Within DFT (PBEsol), TiCo in Pm-3m, No. 221 (remark: doubtful) is found to have a volume of 13 Å³ per atom.
Within SevenNet-l3i5 (machine-learned potential), Y6AlN7 in C2/m, No. 12 (remark: without LO-TO splitting) is found to have a highest zone-center phonon frequency of 559 cm⁻¹.
Within DFT-LDA, Al4Ga3As7 in R3m, No. 160 (+0.75% shear strain between [1-100] and [0001]) is found to have a hole mass (harmonic mean over directions) of 0.122 m_e.
Within PBE+D4, ferroelectric NaNO2 (-3.6% biaxial strain in the (100) plane, other dimensions held) is found to have an energy relative to the unstrained cell of 9.653 meV/atom and a mean in-plane stress, positive in tension of -3.488 GPa.